Computed values

| crystal | system | method | remark | result |
|---|---|---|---|---|
| antipolar o-HfO$_2$ (Pbca) with 3.12% of cation sites occupied by Al and 3.12% by Nb | fully relaxed Hf$_{30}$AlNbO$_{64}$ supercell, one special quasi-random structure | r2SCAN+rVV10 | - | cell volume normalized per cation site 32.60 Å3 |
| polar orthorhombic (Pca21) HfO2 | (011) film at -3% biaxial strain | r2SCAN+rVV10 | - | cell volume normalized per cation site 32.04 Å3; average anion off-centering along the polar direction, relative to the fluorite sites 0.302 angstrom; σ$_{in}$-plane, mean (+ tensile, − compressive) -12.9 GPa |
| vacancy-compensated Mg-doped Pca2₁ ZrO$_2$, Mg on 3.12% of cation sites and vacancies on 1.56% of O sites | film orientation (001), biaxial strain +3%, one Zr$_{31}$MgO$_{63}$ SQS, switching path: uniform, via Pbcm, oxygen through the cation planes | r2SCAN+rVV10 | - | saddle-point volume per cation site 34.16 Å3; calculated electronic band gap (at the transition state) 3.34 eV |
| tetragonal P42/nmc HfO$_2$ with Si substituting 6.25% of the cations | epitaxially strained to the (111) plane of the polar phase at +2% biaxial strain, in its own lowest-energy orientation, single Hf$_{30}$Si$_2$O$_{64}$ SQS | r2SCAN+rVV10 | the tetragonal cell is distorted, and is tetragonal only on average | cell volume normalized per cation site 33.32 Å3; σ$_{in}$-plane, mean (+ tensile, − compressive) 1.7 GPa |